t-ZrO2 (101) slab in vacuum (P42/nmc, 6 cation layers), Sm one cation layer below the outermost, 2 Sm-for-Zr substitution and 1 missing O per 45 Å² cell, nothing adsorbed, axes of the 3.6 × 3.6 × 5.2 Å cell
functional: PBEsol on r2SCAN+rVV10 geometries
remark: not checked against measurements
solution energy (taking up bixbyite Sm2O3 and giving off monoclinic ZrO2): -0.609 eV per Sm
change on doping in the vacuum-level step (face near the dopants minus far face): -1.06 eV